First-principles data

1. Hf$_3$NbO$_8$ (hafnium niobium oxide) (#38): r2SCAN meta-GGA (remark: doubtful: the average over energy may be far from the value at the Fermi level itself, and can even change the other way) mean density of states in a window of roughly ±0.4 eV centred on E$_F$ 0.307 states/eV per atom
2. Al3B5As8 (Pm): PBE+D3(BJ) mean density of states in a window of roughly ±0.4 eV centred on E$_F$ 0.234 states/eV per atom
3. Hf$_2$ZrC$_3$ (hafnium zirconium carbide) (#63), (001) plane strained biaxially by -0.8%: DFT (PBE) mean density of states in a window of roughly ±0.4 eV centred on E$_F$ 0.140 states/eV per atom, elastic strain energy 3.134 meV atom⁻¹, average in-plane stress (σ$_{xx}$ + σ$_{yy}$)/2 (tensile > 0) -4.723 GPa
4. intermetallic Fe$_3$Co$_4$Ni$_5$ (#10): DFT (PBEsol) mean density of states in a window of roughly ±0.4 eV centred on E$_F$ 0.905 states/eV per atom, spin polarization near the Fermi level -41.78 %, largest on-site spin moment 2.651 μ_B
5. ordered Ta$_{2.5}$Nb$_{0.5}$CN$_2$ (#8), +3% uniaxial deformation along [001], cell otherwise fixed: r2SCAN meta-GGA mean density of states in a window of roughly ±0.4 eV centred on E$_F$ 0.219 states/eV per atom, uniaxial stress σ (positive in tension) 14.72 GPa
6. In$_3$Cu$_5$O$_4$ (indium copper oxide) (#8), at 5 GPa: PBE+D3(BJ) (remark: doubtful) mean density of states in a window of roughly ±0.4 eV centred on E$_F$ 0.188 states/eV per atom
7. SbB$_5$N$_6$ (#187): r2SCAN+rVV10 mean density of states in a window of roughly ±0.4 eV centred on E$_F$ 0.149 states/eV per atom
8. LiSrLaNb3O9 (P3m1): DFT (PBE) mean density of states in a window of roughly ±0.4 eV centred on E$_F$ 0.267 states/eV per atom
9. CaTi$_4$S$_8$ (calcium titanium sulfide) (#166), +2% axial strain in the [11$\bar{2}$0] direction: DFT (PBE) mean density of states in a window of roughly ±0.4 eV centred on E$_F$ 0.481 states/eV per atom, elastic strain energy 2.808 meV atom⁻¹, uniaxial stress σ (positive in tension) 2.183 GPa
10. NbRu$_2$IrO$_8$ (niobium ruthenium iridium oxide) (#35): r2SCAN+rVV10 mean density of states in a window of roughly ±0.4 eV centred on E$_F$ 0.453 states/eV per atom
11. NbSiC$_2$ (#156), P3m1 configuration, 25% heteroatomic pairs: r2SCAN meta-GGA mean density of states in a window of roughly ±0.4 eV centred on E$_F$ 0.250 states/eV per atom
12. Ga3N2As (P3m1): DFT (PBE) mean density of states in a window of roughly ±0.4 eV centred on E$_F$ 0.115 states/eV per atom
13. ordered W$_{0.5}$Mo$_{0.5}$Al$_5$ (#149), (0001) plane strained biaxially by +1%: DFT (PBE) mean density of states in a window of roughly ±0.4 eV centred on E$_F$ 0.196 states/eV per atom
14. Ge$_4$WZrO$_8$ (#10): DFT (PBE) (remark: doubtful) mean density of states in a window of roughly ±0.4 eV centred on E$_F$ 0.240 states/eV per atom
15. MoReS$_2$Se$_2$ (#8), -1.6% axial strain in the [010] direction: PBE+D3(BJ) mean density of states in a window of roughly ±0.4 eV centred on E$_F$ 0.378 states/eV per atom, elastic strain energy 2.197 meV atom⁻¹, uniaxial stress σ (positive in tension) -2.601 GPa
16. ordered Co$_2$Si$_{0.75}$Ge$_{0.25}$ (#6), -2% axial strain in the [010] direction: DFT (PBEsol) (remark: doubtful: the average over energy may be far from the value at the Fermi level itself, and can even change the other way) mean density of states in a window of roughly ±0.4 eV centred on E$_F$ 0.999 states/eV per atom
17. GaTaTe$_4$ (gallium tantalum telluride) (#10): r2SCAN+D3(BJ) mean density of states in a window of roughly ±0.4 eV centred on E$_F$ 0.462 states/eV per atom
18. ordered Zr$_{0.75}$Ti$_{0.25}$PtSi (#6): DFT (PBEsol) (remark: doubtful: the average over energy may be far from the value at the Fermi level itself, and can even change the other way) mean density of states in a window of roughly ±0.4 eV centred on E$_F$ 0.333 states/eV per atom
19. HfTaN$_2$ (hafnium tantalum nitride) (#38), +2% axial strain in the [001] direction: r2SCAN meta-GGA mean density of states in a window of roughly ±0.4 eV centred on E$_F$ 0.305 states/eV per atom, elastic strain energy 6.840 meV atom⁻¹, uniaxial stress σ (positive in tension) 9.813 GPa
20. intermetallic ScY$_2$Zn$_8$In (#25): DFT (PBE) mean density of states in a window of roughly ±0.4 eV centred on E$_F$ 0.578 states/eV per atom
21. Ti$_5$Mo$_2$C$_3$N$_4$ (#8), (001) plane strained biaxially by +1.5%: DFT (PBE) mean density of states in a window of roughly ±0.4 eV centred on E$_F$ 0.426 states/eV per atom
22. Si7C6Ge (Cm), at 2 GPa: DFT (PBEsol) mean density of states in a window of roughly ±0.4 eV centred on E$_F$ 0.161 states/eV per atom
23. ReW$_{3}$S$_{8}$ (P$\bar{6}$m2), under 0.5 GPa: DFT (PBEsol) mean density of states in a window of roughly ±0.4 eV centred on E$_F$ 0.243 states/eV per atom, spin polarization near the Fermi level 8.56 %, largest on-site spin moment 0.207 μ_B
24. Sn$_6$Pb$_5$Si (tin lead silicide) (#1): r2SCAN+SOC mean density of states in a window of roughly ±0.4 eV centred on E$_F$ 0.156 states/eV per atom
25. Mn$_3$SnO (manganese tin oxide) (#115): r2SCAN meta-GGA mean density of states in a window of roughly ±0.4 eV centred on E$_F$ 0.362 states/eV per atom, largest on-site spin moment 4.110 μ_B
26. Co3S4 (Fd-3m), +2.25% biaxial strain in the (001) plane: DFT (PBE) mean density of states in a window of roughly ±0.4 eV centred on E$_F$ 0.628 states/eV per atom
27. GeC (Pm), -1% uniaxial strain along [100]: optB88-vdW mean density of states in a window of roughly ±0.4 eV centred on E$_F$ 0.204 states/eV per atom
28. Re3MoO12 (P4/mmm), on the lattice of W3MoO12: DFT (PBE) (remark: doubtful) mean density of states in a window of roughly ±0.4 eV centred on E$_F$ 0.210 states/eV per atom
29. CdCoO2 (Pmmm), at 4.5 GPa: DFT (PBEsol) mean density of states in a window of roughly ±0.4 eV centred on E$_F$ 0.895 states/eV per atom, largest on-site spin moment 2.411 μ_B
30. intermetallic La$_7$Ni$_3$ (#186), (10$\bar{1}$0) plane strained biaxially by +1%: DFT (PBE) mean density of states in a window of roughly ±0.4 eV centred on E$_F$ 1.175 states/eV per atom, elastic strain energy 0.902 meV atom⁻¹, average in-plane stress (σ$_{xx}$ + σ$_{yy}$)/2 (tensile > 0) 0.574 GPa
31. Pt4Se5Te3 (P3m1), +3% uniaxial strain along [1-100]: r2SCAN meta-GGA mean density of states in a window of roughly ±0.4 eV centred on E$_F$ 0.291 states/eV per atom
32. WTi$_3$O$_8$ (tungsten titanium oxide) (#65): RPBE mean density of states in a window of roughly ±0.4 eV centred on E$_F$ 0.528 states/eV per atom